According to LAK on r2SCAN geometries, Zn2SnO4 (P4122) doped with 1.5×10^21 cm^-3 Zr on Zn sites (6.25% substitution) (ordered array of neutral impurities, 6 nearest-neighbor O, pure host's r2SCAN lattice, local symmetry 2, spin-orbit coupling neglected) (remark: not checked against measurements; another form is close in energy, and other methods may prefer it) has a band center of the second-lowest Zr d-derived conduction-band level relative to E_VBM of 4.85 eV, a lower edge of the second-lowest Zr d resonance in the conduction band relative to the valence band maximum of 4.50 eV, a top of the next-to-lowest Zr d band inside the conduction band, referenced to the VBM of 5.25 eV, an occupancy of the next-lowest Zr d level in the conduction band of 0.0 % and a Zr character of the second-lowest Zr d resonance in the conduction band of 59 %.